{"formula": "MgO", "sg": "#225", "case": "Rh_Mg defect, spin state with total moment 1 μB for defect charge 0 and 2 μB for defect charge -1", "xc": "HSE06 + one-dimensional multiphonon theory", "remark": "the carrier changes its orbital on the way; depends on where the coupling is taken; such values missed their lab check badly, and real capture can be far faster", "electron-capture cross section of the 0 charge state at room temperature, direct multiphonon process [cm²]": 5.6e-19, "electron-capture cross section of the 0 charge state at 150 K, direct multiphonon process [cm²]": 7.2e-19, "electron-capture cross section of the 0 charge state at 450 K, direct multiphonon process [cm²]": 5.1e-19, "nonradiative electron capture coefficient at room temperature, direct multiphonon emission, for a center initially in charge state 0 [cm³/s]": 1.1e-11, "E_σ for electron capture near 300 K, initial charge state q = 0 [eV]": -0.01}
{"formula": "reaction Ru(acac)2(CO)2* → Ru(CH3C(O)CC(CH3)O)(acac)(CO)2* + H* on Al-terminated RuAl(100) precovered with 1.9 acac per nm²", "case": "1.61 nm² cell, acac: acetylacetonate", "xc": "r2SCAN+rVV10//rev-vdW-DF2", "remark": "the same calculation in rev-vdW-DF2 missed its lab check on clean surfaces' barriers", "TS energy shift, covered minus clean surface, gas-referenced [eV]": -0.18}
{"formula": "reaction tmeda* → CH3N(CH3)CH2CHN(CH3)CH3* + H* on Al-terminated NiAl(100)", "case": "tmeda: tetramethylethylenediamine", "xc": "harmonic transition-state theory on optB88-vdW//rev-vdW-DF2", "remark": "the same calculation in rev-vdW-DF2 missed its lab check on barriers", "log10 of the rate constant of the forward reaction in s⁻¹ at 200 °C": 0.7, "log10 of the rate constant of the forward reaction in s⁻¹ at 300 °C": 2.8, "log10 of the rate constant of the forward reaction in s⁻¹ at 400 °C": 4.4, "log10 of the reverse rate constant in s⁻¹ at 300 °C, per site at unit coverages": -4.4, "log10 of the reaction probability per incident gas molecule at 300 °C": -1.3}
{"formula": "a-Ga-Zn-O (cation ratio Ga:Zn = 1:1)", "case": "O atom (bonded to 1 Ga and 3 Zn; 3.18 Å from the defect) at an O vacancy holding one H (charge -1; as H on metal; the missing O was bonded to 2 Ga and 2 Zn; nearest metals Ga at 1.1 Å, Ga at 1.7 Å, Zn at 2.3 Å, Zn at 2.4 Å and Zn at 3.5 Å)", "xc": "HSE06 on r2SCAN geometries", "remark": "such values missed their lab check; a learned potential made the glass; metals trap two of the electrons", "oxygen-17 quadrupolar coupling C_Q [MHz]": -2.25}